RPBE//rev-vdW-DF2 run on elementary step CH3CH(CH3)OH* → CH3CH(CH2)OH* + H* on Cl-covered Ru(0001) with 5.9 preadsorbed Cl atoms per nm², 1.02 nm² surface supercell (remark: any barrier to entering the layer is left out) finished: E_a,app (from the gas-phase reactant) = 1.13 eV
RPBE//rev-vdW-DF2 run on dissociation step RhCl(CO)2(ad) → RhCl(CO)(ad) + CO(ad) on Rh(211) precovered with 7.5 × 10¹⁴ CO/cm², 1.07 nm² surface supercell (remark: the saddle has no imaginary mode on a rigid slab; any barrier to entering the layer is left out; the saddle is mainly another motion than the bond's breaking) finished: E_a,app (from the gas-phase reactant) = -0.67 eV
RPBE//rev-vdW-DF2 run on the reaction Al(CH3)3* → Al(CH3)2* + CH3* on Mo(321) precovered with 7.2 Cl per nm², 1.11 nm² cell (remark: the layer rearranges into a higher form than its reference, and a lower one may exist) finished: E_a,app (from the gas-phase reactant) = 1.50 eV
optB88-vdW//rev-vdW-DF2 run on the reaction Ir(C2H4)2(Cp)* → Ir(C2H4)2* + (Cp)* on Ir(111) precovered with 1.2 (Cp) per nm², 1.61 nm² cell (remark: the same calculation in rev-vdW-DF2 missed its lab check on clean surfaces' barriers; any barrier to entering the layer is left out; DFT didn't follow the whole path) finished: E_a,app (from the gas-phase reactant) = 0.05 eV